formula	system	theory	remark	thermochemical threshold energy at 0 K [eV]
gas-phase dissociative ionization e⁻ + Cu(nacnac)(C2H4) → Cu(C2H4)⁺ + nacnac + 2 e⁻	nacnac: N,N'-dimethyl-2,4-pentanediiminato	PBE0-D3(BJ)//ωB97X-D3(BJ)	not checked against measurements	10.52
gas-phase dissociative ionization e⁻ + Nb(O)H(OiPr)2 → NbH(OiPr)2⁺ + O + 2 e⁻	-	r²SCAN-D4//ωB97X-D3(BJ)	not checked against measurements	13.99
gas-phase dissociative ionization e⁻ + MgCp(CF3) → Mg(CF3) + Cp⁺ + 2 e⁻	-	r²SCAN-D4//ωB97X-D3(BJ)	not checked against measurements	11.68
gas-phase ion-pair formation e⁻ + Nb(SiMe3)F4 → Nb(SiMe3)F3⁺ (rearranged) + F⁻ + e⁻	-	PBE0-D3(BJ)//ωB97X-D3(BJ)	not checked against measurements; a ground state's spin is unsure	9.11
the gas-phase dissociative ionization e⁻ + YCl2(NMe2) → YCl(NMe2)⁺ + Cl + 2 e⁻	-	CCSD(T)//ωB97X-D3(BJ)	not checked against measurements	11.18
gas-phase dissociative ionization e⁻ + YCp2(SiH3) → YCp(SiH3) + Cp⁺ + 2 e⁻	-	B2GP-PLYP-D3(BJ)//ωB97X-D3(BJ)	not checked against measurements	13.09
gas-phase dissociative electron attachment e⁻ + GaMe3(SMe2) → GaMe2(SMe2) + CH3⁻	-	CCSD(T)//ωB97X-D3(BJ)	not checked against measurements	3.25
dissociative electron attachment to gas-phase PH2(NiPr2) producing PH2⁻ and NiPr2	-	PBE0-D3(BJ)//ωB97X-D3(BJ)	not checked against measurements	1.47
the gas-phase ion-pair formation e⁻ + GeCl2(NMe2) → GeCl2⁻ + NMe2⁺ (rearranged) + e⁻	-	B2GP-PLYP-D3(BJ)//ωB97X-D3(BJ)	not checked against measurements	5.62
gas-phase ion-pair formation e⁻ + V(vinyl)4 → V(vinyl)3⁺ (rearranged) + C2H3⁻ + e⁻	-	PBE0-D3(BJ)//ωB97X-D3(BJ)	not checked against measurements	8.13
the gas-phase ion-pair formation e⁻ + SeMe(OtBu) → Se(OtBu)⁻ + CH3⁺ + e⁻	-	r²SCAN-D4//ωB97X-D3(BJ)	not checked against measurements	10.75
gas-phase ion-pair formation e⁻ + YCl2(NMe2) → YCl(NMe2)⁺ + Cl⁻ + e⁻	-	ωB97M-V//ωB97X-D3(BJ)	not checked against measurements	7.57
gas-phase dissociative electron attachment e⁻ + Al(iPr)3 → Al(iPr)2 + iPr⁻	-	CCSD(T)//ωB97X-D3(BJ)	not checked against measurements	3.28
gas-phase DEA channel MoCl5(py) + e⁻ → Cl⁻ + MoCl4(py)	py: pyridine	r²SCAN-D4//ωB97X-D3(BJ)	not checked against measurements	-1.46
gas-phase dissociative electron attachment e⁻ + Ag(MeCp) → Ag + MeCp⁻	-	CCSD(T)//ωB97X-D3(BJ)	not checked against measurements	-0.15
the gas-phase ion-pair formation e⁻ + LaCp2(SiH3) → LaCp(SiH3)⁺ (rearranged) + Cp⁻ + e⁻	-	ωB97M-V//ωB97X-D3(BJ)	not checked against measurements	7.53